* CHF3 on unpassivated amorphous InGaZnO4, adsorbed as the whole molecule, 0.86 per square nanometre: r2SCAN+rVV10 (remark: one small patch, and a learned potential made the glass) min. d(F–Zn), adsorbate F to surface Zn 2.28 Å, largest C-F bond length change upon adsorption 0.052 Å, largest C-H bond length change upon adsorption 0.000 Å